DFT results

Crystal; Symmetry; Case; Functional; Remark; Result
tetragonal Ba2MgCu3As4; P-4m2, no. 115; neutral As-on-Cu antisite defect (4-fold site), 30-atom cell, from the pure elements; PBEsol; -; formation energy E_f 1.27 eV
orthorhombic Cu2GeSe3 (010) surface; -; 11.7 Å film; r2SCAN+D3(BJ); -; work function φ 4.77 eV
triclinic Ga6AsP4Sb; P1, no. 1; -; PBEsol; doubtful; conduction-band effective mass 0.22 m_0
AuCu5Sn4Bi2; P3m1; Si substituting for Bi (next to 6 Cu), 1 in 6; r2SCAN+SOC; -; near-Fermi-level density of states (DOS, window half-width ≈ 0.4 eV) 0.377 states/eV per atom
Ru5Ni3; P-6m2; (11-20) surface, 5.3 Å film; HSE06; -; work function φ 4.32 eV
tetragonal Ba2Zn; I4/mcm, no. 140; -; SevenNet-l3i5 (machine-learned potential); without LO-TO splitting; ω_max(Γ) 104 1/cm
LaCu2GaSn; P4/nmm; (100) surface, 10.9 Å film; HSE06; doubtful: the cells may differ in a second way, such as a distortion that only some of them made, so their differences needn't come from the stated change; work function φ 3.97 eV
L12 NbRu3; Pm-3m; -; r2SCAN+SOC; -; near-Fermi-level density of states (DOS, window half-width ≈ 0.4 eV) 1.058 states/eV per atom
monoclinic MgSn3Zn4O8; Pm, no. 6; O-site F (site 8 of 8), 1 in 16; r2SCAN; -; "total magnetization of the cell 0.999 μ_B; largest atomic spin magnetic moment 0.043 μ_B"
trigonal Ti6Sn2O; P-3m1, no. 164; neutral O interstitial, 27-atom cell; HSE06; -; near-Fermi-level density of states (DOS, window half-width ≈ 0.4 eV) 0.520 states/eV per atom
tetragonal AgCu2SbS4; I-42m, no. 121; neutral Cu interstitial, 32-atom cell; r2SCAN; -; "calculated maximum gap around the Fermi energy 0.560 eV; calculated energy of the lowest unoccupied state relative to the highest occupied state 0.000 eV"
CdZn2O3; Pm; N substituting for O (site 4 of 6), 4.17% N; r2SCAN+D4; -; "total magnetization of the cell 1 μ_B; largest atomic spin magnetic moment 0.588 μ_B"
cubic Pt7Ag; Fm-3m, no. 225; neutral Pt vacancy (next to 12 Pt), 32-atom cell, Ag-rich; SevenNet-0 (machine-learned potential); -; formation energy E_f 1.27 eV
A15 Cr3Ir; -; Ir-site Sn, 25% Sn; MS2; -; near-Fermi-level density of states (DOS, window half-width ≈ 0.4 eV) 1.131 states/eV per atom
orthorhombic PtNi6AgAl8; Cmmm, no. 65; neutral Ni vacancy (site 3 of 3), 32-atom cell; GAM; -; near-Fermi-level density of states (DOS, window half-width ≈ 0.4 eV) 0.383 states/eV per atom
rhombohedral Ta4Mo2RuCo; R-3m, no. 166; neutral Ta vacancy (next to 1 Co, 4 Mo and 3 Ru), 32-atom cell, from the pure elements; PBEsol; -; formation energy E_f 3.72 eV
orthorhombic SrLaAu3; Cmcm, no. 63; -; PBEsol; -; bulk modulus B 64 GPa
cubic Ir2ZnAl; Fm-3m, no. 225; -; optB88-vdW; doubtful: it includes the strain energy of another functional's geometry; formation energy -0.60 eV/atom
monoclinic BaIrRh2In4; C2/m, no. 12; -; r2SCAN; -; calculated energy band gap 0.00 eV
monoclinic In3Al3As4Sb2; Cm, no. 8; neutral O in an interstitial position, 36-atom cell, from the pure elements; PBEsol; -; formation energy E_f -1.93 eV
stannite-type Cu2ZnSnSe4; -; Cu-site Te, 1 in 8; vdW-DF; doubtful: it includes the strain energy of another functional's geometry; ΔE_sub 1.83 eV
orthorhombic In4Ga4As5Sb3; Amm2, no. 38; -; HSE06; -; formation energy -0.30 eV/atom
CuAl2O4 spinel; -; -; PBEsol+SOC; -; "near-Fermi-level density of states (DOS, window half-width ≈ 0.4 eV) 0.489 states/eV per atom; largest atomic spin magnetic moment 0.630 μ_B; highest atom-resolved orbital moment mL in absolute value 0.137 μ_B"
trigonal Ti2V5W5; P3m1, no. 156; vanadium-site Hf (next to 2 Ti, 3 V and 9 W), 1 in 15; PBEsol; -; ΔE_sub 0.53 eV